DFT results

BaPbHf<sub>2</sub>O<sub>6</sub> [No. 146] by DFT (r2SCAN) -> density 9.18 g/cm³, energy above competing phases 14 meV/atom, cohesive energy 6.68 eV/atom